DFT results

PBEsol+U predicts that Sr2Co(BO3)2 (space group No. 12) (remark: without LO-TO splitting) has a highest zone-center phonon frequency of 1240 cm⁻¹. DFT (r2SCAN) predicts that the O 1s core level of cubic Y2O3 (space group No. 206) (reference: IrO2, in space group 136) has a binding energy from the valence band top of 527.43 eV, a binding energy shift of -2.57 eV, an initial state part of the shift of -4.25 eV and a screening part of the shift of 1.68 eV. DFT (r2SCAN) predicts that NdBi2O4I (space group No. 123) (600 K) has a lattice thermal conductivity of 2.5 W/(m K), an isotopically pure lattice thermal conductivity of 2.5 W/(m K), a lattice thermal conductivity in 100 nm grains of 2.2 W/(m K), a lattice thermal diffusivity of 1.2 mm²/s, an isochoric heat capacity of 2.07 MJ/(m³ K) and a heat capacity weighted anharmonic linewidth percent of frequency of 7.3. DFT (r2SCAN) predicts that CaRh2B2 (space group No. 70) (600 K) has a cubic forces at classical thermal displacements percent of harmonic of 21, a four phonon percent of heat carrying phonons scattering of 8 and a tunnelling percent of conductivity of 5. r2SCAN+rVV10 and r2SCAN predicts that AgP3Se6 (space group No. 5) (remark: signs depend on the cell's orientation) has a piezoelectric stress coefficient (e34) of 0.10 C/m² and a piezoelectric stress coefficient (e36) of -0.10 C/m². HSE06 + spin-orbit coupling predicts that electrons in Ba7Pd(BO3)6 (space group No. 148) (remark: The electrons are so heavy that they may hop rather than move in bands, which the calculation assumes) has a highest power factor over relaxation time (300 K) of 0.41 ×10¹⁰ W/(m K² s), a highest power factor over relaxation time (600 K) of 0.23 ×10¹⁰ W/(m K² s) and a highest power factor over relaxation time (900 K) of 0.16 ×10¹⁰ W/(m K² s). r2SCAN+U gives CaMn(SeO4)2 (space group No. 119) a rms displacement along one axis at 298 K (Ca) of 0.088 Å, a rms displacement along one axis at 298 K (Mn) of 0.111 Å, a rms displacement along one axis at 298 K (Se) of 0.082 Å and a rms displacement along one axis at 298 K (O) of 0.120 Å. DFT (r2SCAN) predicts that CaAl2O4 (space group No. 11) has a rms displacement along one axis (O, 0 K) of 4.9 pm, a rms displacement along one axis (O, 300 K) of 6.3 pm, a rms displacement along one axis (Al, 0 K) of 4.1 pm, a rms displacement along one axis (Al, 300 K) of 5.6 pm, a rms displacement along one axis (Ca, 0 K) of 4.5 pm and a rms displacement along one axis (Ca, 300 K) of 7.0 pm.